Computed values

According to DFT-PBEsol, Al1 As1 Ga1 In2 Sb3 in Amm2 has an E<sub>f</sub> of -0.10 eV per atom.